1. CoNi5 [Amm2]: PET-OMat-S (machine-learned potential) (remark: without LO-TO splitting) ω_max(Γ) 292 cm⁻¹
2. Cd3Be2Se3Te2 [R3m], at p = 4 GPa: MS-PBEl mean density of states in a window of roughly ±0.2 eV centred on EF 0.239 states/eV per atom
3. Mg3RuPd2InPb2 [Amm2], at the lattice parameters of Mg3RuPd2InGe2: r²SCAN average nearest-neighbor distance ⟨dNN⟩ 2.679 Å, average distance from the Pb site to its 4 nearest neighbors 2.659 Å
4. ZrCoGe [Pnma], uniaxially strained by +1% along [010]: HSE theoretical band gap 0.00 eV
5. Zr5Zn2Al [I4/mmm]: r²SCAN mean atomic volume 19.7 A^3/atom
6. CS2 [P42/mnm], at p = 0.5 GPa: HSE06+D3 minimum optical phonon frequency ω_min at the Γ point (imaginary modes negative) 46.78 cm⁻¹
7. AlSeCl [Pmmn], at p = 1.5 GPa: PET-MAD-S 1.6+D3(BJ) (machine-learned potential) mean atomic volume 20.5 A^3/atom
8. C4H24F12N12Zr2 [P-1]: RS-DDH (remark: doubtful: the cell may not be fully relaxed) theoretical Eg (direct) 9.419 eV
9. KLiTlAs [R3m]: PET-OMAD-S (machine-learned potential) mean atomic volume 27.4 A^3/atom
10. CaRhF6 [R-3]: GGA-PBEsol ΔHf -2.43 eV atom⁻¹
11. BaP3 [P21/c]: vdW-DF-C09 (remark: doubtful) hole effective mass (harmonic mean over directions) 0.672 mₑ
12. NaAuC2 [P4/mmm], biaxially strained by +1% in the (001) plane: PET-MAD-S 1.6 (machine-learned potential) strain energy 0.714 meV per atom, average in-plane stress (σxx + σyy)/2 (tensile > 0) 0.636 GPa